Formula	Space group	Case	Functional	Result	observed
Mo$_{2}$W	I4/mmm	-	PBEsol	lattice constant a 3.138 Å; lattice constant c 9.423 Å; density 13.45 g/cm³; mean distance to the nearest neighbour 2.718 Å	-
CuAl2-type FeZr$_{2}$	-	-	PBEsol	lattice constant a 6.175 Å; lattice constant c 5.651 Å; density 7.345 g/cm³; mean distance to the nearest neighbour 2.673 Å	a = 6.385, c = 5.596 Å (Al2Cu type)
ScCo2Si2	I4/mmm	-	PBEsol	lattice constant a 3.729 Å; lattice constant c 9.531 Å; density 5.487 g/cm³; mean distance to the nearest neighbour 2.352 Å; mean distance from Sc to its 16 nearest neighbours 2.958 Å	-
AlScN$_{2}$	R3m	ε_[1-100] = -1.6%, uniaxial	PBEsol	lattice constant a 3.216 Å; lattice constant c 16.22 Å; density 3.389 g/cm³; mean distance to the nearest neighbour 1.942 Å; shortest distance from Al to its first shell of neighbours 1.895 Å; longest distance from Al to its first shell of neighbours 1.966 Å	-
Zn$_{2}$CdS$_{2}$Se	I-4m2	-	PBEsol	lattice constant a 3.951 Å; lattice constant c 16.95 Å; density 4.848 g/cm³; mean distance to the nearest neighbour 2.387 Å	-
Ga2AlN3	P3m1	+1% biaxial strain in the (0001) plane	PBEsol	lattice constant a 3.183 Å; lattice constant c 7.687 Å; density 5.131 g/cm³; mean distance to the nearest neighbour 1.926 Å; shortest distance from Al to its first shell of neighbours 1.891 Å; longest distance from Al to its first shell of neighbours 1.928 Å	-
half-Heusler ZnLiN	-	P = 15 GPa	PBEsol	lattice constant a 4.699 Å; density 5.528 g/cm³; mean distance to the nearest neighbour 2.035 Å; shortest distance from Li to its first shell of neighbours 2.035 Å; longest distance from Li to its first shell of neighbours 2.035 Å; change in volume -8.888 %	ZnLiN (antifluorite type, F-43m) at ambient pressure: density 4.61 g/cm³; ZnLiN (fluorite type, F-43m) at ambient pressure: a = 4.877 Å
alpha-alane (AlH$_{3}$)	-	P = 4.5 GPa	PBEsol	lattice constant a 4.176 Å; lattice constant c 11.56 Å; density 1.712 g/cm³; mean distance to the nearest neighbour 1.707 Å; shortest distance from Al to its first shell of neighbours 1.707 Å; longest distance from Al to its first shell of neighbours 1.707 Å	AlH3 (α, R-3c) at ambient pressure: a = 4.449, c = 11.804 Å, density 1.477 g/cm³